{"compound": "ScMoO4F(110)", "space_group": "C2/m, no. 12", "system": "slab thickness = 10.5 Å", "method": "r2SCAN+D3(BJ)", "surface energy σ [J m⁻²]": 0.70}
{"compound": "AlBAs2(100)", "space_group": "P-4m2, no. 115", "system": "slab thickness = 9.1 Å", "method": "DFT (PBEsol)", "surface energy σ [J m⁻²]": 0.89}
{"compound": "HgAsP", "space_group": "R3m", "system": "(11-20) surface, 5.2 Å film", "method": "MACE-MPA-0 (machine-learned potential)", "surface energy σ [J m⁻²]": 0.24}
{"compound": "Ag2SnTe3", "space_group": "Cmc21", "system": "(110) surface, 20.2 Å film", "method": "PET-OMat-S (machine-learned potential)", "surface energy σ [J m⁻²]": 0.21}
{"compound": "SrPO3F", "space_group": "P21/c", "system": "(001) surface, 6.9 Å film", "method": "hybrid DFT (HSE06)", "surface energy σ [J m⁻²]": 0.26}
{"compound": "Ti2TaRu6Al3(10-10)", "space_group": "P-3m1, no. 164", "system": "slab thickness = 3.7 Å", "method": "r2SCAN+SOC", "remark": "doubtful: it includes the strain energy of another functional's geometry", "surface energy σ [J m⁻²]": 2.88}
{"compound": "Hf3Mn2Fe(110)", "space_group": "P4/mmm, no. 123", "system": "slab thickness = 8.8 Å", "method": "SevenNet-l3i5 (machine-learned potential)", "surface energy σ [J m⁻²]": 1.67}
{"compound": "CaY2Cu(110)", "space_group": "P4/mmm, no. 123", "system": "slab thickness = 12.4 Å", "method": "hybrid DFT (HSE06)", "remark": "doubtful: it includes the strain energy of another functional's geometry", "surface energy σ [J m⁻²]": 0.79}
{"compound": "Bi3Sb2Te2(110)", "space_group": "C2/m, no. 12", "system": "slab thickness = 8.5 Å", "method": "DFT (r2SCAN)", "surface energy σ [J m⁻²]": 0.28}
{"compound": "Ti2AlC(11-20)", "space_group": "R3m, no. 160", "system": "slab thickness = 9.1 Å", "method": "DFT (PBEsol)", "surface energy σ [J m⁻²]": 2.61}
{"compound": "Mn5Ir(10-10)", "space_group": "P-62m, no. 189", "system": "slab thickness = 11.3 Å", "method": "DFT (LDA)", "remark": "doubtful: it includes the strain energy of another functional's geometry", "surface energy σ [J m⁻²]": 4.02}
{"compound": "Al5PAsSb3", "space_group": "Imm2", "system": "(010) surface, 6.3 Å film", "method": "DFT (LDA)", "remark": "doubtful: it includes the strain energy of another functional's geometry", "surface energy σ [J m⁻²]": 0.83}
{"compound": "MgAu2AgAl2(10-10)", "space_group": "P-3m1, no. 164", "system": "slab thickness = 11.6 Å", "method": "DFT (r2SCAN)", "surface energy σ [J m⁻²]": 1.20}
{"compound": "VCu2(10-10)", "space_group": "P6/mmm, no. 191", "system": "slab thickness = 10.7 Å", "method": "rev-vdW-DF2", "remark": "doubtful: it includes the strain energy of another functional's geometry", "surface energy σ [J m⁻²]": 2.54}
{"compound": "FeCo4", "space_group": "I4/m", "system": "(100) surface, 9.4 Å film", "method": "DFT (PBEsol)", "surface energy σ [J m⁻²]": 2.83}
{"compound": "MgLa2Pt2Al3(010)", "space_group": "Cm, no. 8", "system": "slab thickness = 10.8 Å", "method": "PET-MAD-S 1.6 (machine-learned potential)", "surface energy σ [J m⁻²]": 1.37}